Calculated properties

KB4P5 (P2221) by r2SCAN -> heat of formation -0.42 eV per atom
Cr2ZrTe4 (P31m) by r2SCAN+rVV10 -> heat of formation -0.67 eV per atom
W2Se3S (P63/mmc) by r2SCAN+rVV10 -> volume per atom 20.1 Å³/atom
Be5TiN4 (Pbcm) by r2SCAN -> calculated energy gap 0.98 eV
Mg6Ga2As2Se5 (R-3m) by r2SCAN+rVV10 -> heat of formation -1.12 eV per atom
Cs2PtHfTe4 (P2/m) by r2SCAN -> volume per atom 37.5 Å³/atom
Ba2LaCu2TaO9 (P4/mmm) by r2SCAN -> calculated energy gap 0.00 eV
HfTa3Ni2 (Fmm2), (011) face, nonmagnetic calculation by r2SCAN -> surface formation energy 2.78 J m-2